When a (1 1 0)-oriented surface of SnFeRuZr (#216) (6.7 Å thick layer) is calculated with PBEsol (remark: doubtful), the surface energy γ is 2.05 J/m2.
When La5Si2O12 (#12) is calculated with HSE06, the ΔH_f is -3.13 eV/atom.
When a neutral Sc-site vacancy (next to 2 Ge, 3 S and 1 Sc) in Sc4GeS2 (#11) (28-atom cell, μ_i = μ_i(pure element)) is calculated with HSE06 (remark: doubtful: it includes the strain energy of another functional's geometry), the ΔE_f is 2.05 eV.
When SnTiHfS6 (#1) is calculated with r2SCAN+D3(BJ), the electron effective mass m* is 0.70 m_e.
When PbSnSi8Ge8C2 (#1) is calculated with HSE06, the mixing enthalpy with respect to Cm SnSi4Ge4C and Cm PbSi4Ge4C is -0.447 meV/atom.
When a neutral W-site vacancy in RuWTaTi (#99) (32-site supercell) is calculated with PBEsol, the N(E) within ~0.4 eV of E_F is 0.675 states/eV per atom.
We ran HSE06 on a (1 1 0)-oriented surface of CaSiN2 (#122) (5.5 Å thick layer) and found that its electron affinity is 1.47 eV.
When GaPdRhTi (#119) is calculated with r2SCAN (remark: doubtful: the average over energy may be far from the value at the Fermi level itself, and can even change the other way), the N(E) within ~0.4 eV of E_F is 0.505 states/eV per atom.
We ran SevenNet-0 (machine-learned potential) on Ni5CuSc2Ge (#8) and found that its speed of sound (shear waves, polycrystal) is 2.252 km s⁻¹ and its Debye characteristic temperature from elastic data is 316.4 K.
When NiCu4 (I4/mmm) is calculated with HSE06, the computed band gap is 0.00 eV. Experimentally, Cu0.8Ni0.2 (alloy) has a band gap of 0 eV (metallic, no gap).
We ran AM05 on stannite Cu2HgSnSe4 (I-42m) (remark: doubtful: it includes the strain energy of another functional's geometry) and found that its ΔH_f is -0.27 eV/atom.
We ran r2SCAN on a neutral Te vacancy in IrBiTe (P213) (48-atom cell) and found that its average outward displacement of the defect's nearest neighbors is -0.037 angstrom and its largest displacement magnitude among host-lattice atoms is 0.474 angstrom.
We ran PBEsol on a Zn dopant on an Al site in Al2SrS4 (#66) (sublattice concentration 1/12) and found that its ΔE_sub is 2.64 eV.
When As substituting for S in AgCu2GaS4 (I-42m) (1 in 16) is calculated with r2SCAN, the a-axis length is 5.450 angstrom, the lattice parameter c is 10.44 angstrom, the average distance from the dopant site to its 4 nearest neighbors is 2.426 angstrom and the lattice volume change on a per-atom basis is 0.724 %.
When a Pb dopant on an Al site in AlGa4Co (#140) (sublattice concentration 1/4) is calculated with HSE06, the ΔE_sub is 1.62 eV.
When a (0 0 1)-oriented surface of Pd2Te (#139) (8.2 Å thick layer) is calculated with HSE06 (remark: doubtful: it includes the strain energy of another functional's geometry), the surface energy γ is 0.93 J/m2.